{"compound": "pristine GaN (10-10) facet", "system": "C atom (in CH3In; bonded to 3 H and In) of reacted InMe3 (split into CH3In (on Ga and N), CH3 (on N) and CH3 (on Ga)), coverage 1.01 × 10¹⁴ cm⁻²", "method": "HSE06 ΔSCF on r²SCAN+rVV10 geometries", "remark": "its lab check passed, but had no case like this; other products may be lower", "C 1s binding energy (referenced to the vacuum level of the adsorbate-free surface, calibrated to one measured line) [eV]": 288.95}